Simulation summary

Compound & Space group & Case & Method & Mean density of states in a window of roughly ±0.2 eV centred on EF [states/eV per atom] & Degree of spin polarisation around EF [%] & Highest spin magnetic moment among all atomic sites [μ_B] \\
\hline
Ti2FeIr2PdAl2 & #115 & +2% equibiaxial strain in (001), other strain components zero & LAK & 0.474 & 7.16 & 2.149 \\